Computed values

PtBaSi(111) surface [P2₁3, #198], terminated by half a plane of Ba over Pt and, on the other side, terminated by half a plane of Ba over Si / r2SCAN meta-GGA / mean surface energy 1.07 J/m² / mean tensile surface stress averaged over directions 0.2 N/m
Ni2Ge [P63/mmc], (0001) surface, ending in NiGe over Ni and, on the other side, ending in Ni over NiGe / r2SCAN meta-GGA / mean surface energy 1.47 J/m² / mean tensile surface stress averaged over directions 2.1 N/m
Mn₂Ba₂Sb₂O(0001) surface [P6₃/mmc, #194], terminated by BaO over Mn and, on the other side, terminated by Mn over Sb / r2SCAN+rVV10 / mean surface energy 0.88 J/m² / mean tensile surface stress averaged over directions 1.3 N/m
Ti6Pt7Al16 [Fm-3m], (110) surface, ending in TiAl2 (out of Ti2Al2) over 2 Al and, on the other side, ending in Ti (out of Ti2Al2) over Ti2Pt3Al8, Ti2Al2 and 2 Al / r2SCAN meta-GGA / mean surface energy 1.68 J/m² / mean tensile surface stress averaged over directions 2.8 N/m
lead zirconium oxide (PbZrO₃) [Cm, #8], (010) surface plane, terminated by Pb₂O₂ over O and, on the other side, terminated by O over O and 2 Zr / r2SCAN meta-GGA / mean surface energy 0.78 J/m² / mean tensile surface stress averaged over directions 2.0 N/m
Zn₃Cu₂Sc₂(201̄) surface [C2/m, #12], terminated by Sc over Sc and, on the other side, terminated by Zn over Cu / r2SCAN meta-GGA / mean surface energy 1.48 J/m² / mean tensile surface stress averaged over directions 0.5 N/m
FeBaTeO₆(001) surface [C2, #5], terminated by half a plane of Ba over O / r2SCAN meta-GGA / mean surface energy 0.88 J/m² / filled surface states above valence top 0.20 eV / mean tensile surface stress averaged over directions -0.5 N/m
pentatitanium trisilicide (Ti₅Si₃) [I4/mcm, #140], (001) surface plane, terminated by Si over 2 Ti and, on the other side, terminated by 2 Ti over TiSi₂ / r2SCAN meta-GGA / mean surface energy 2.16 J/m² / mean tensile surface stress averaged over directions 1.1 N/m
L12 Co₃V(110) surface, terminated by VCo over 2 Co and, on the other side, terminated by 2 Co over VCo / r2SCAN meta-GGA / mean surface energy 2.83 J/m² / mean tensile surface stress averaged over directions 0.6 N/m
FeOTe(010) surface [Pmma, #51], terminated by Te over FeO and, on the other side, terminated by FeO over Te / r2SCAN+rVV10 / mean surface energy 0.49 J/m² / mean tensile surface stress averaged over directions 0.9 N/m
tetragonal cupric chromite(101) surface [I4₁/amd, #141], terminated by half a plane of Cr over Cu / r2SCAN meta-GGA / mean surface energy 1.67 J/m² / mean tensile surface stress averaged over directions -1.0 N/m
MoW₅(001) surface [Cmmm, #65], terminated by W₂Mo over 3 W and, on the other side, terminated by 3 W over W₂Mo / r2SCAN meta-GGA / mean surface energy 3.45 J/m² / mean tensile surface stress averaged over directions 4.3 N/m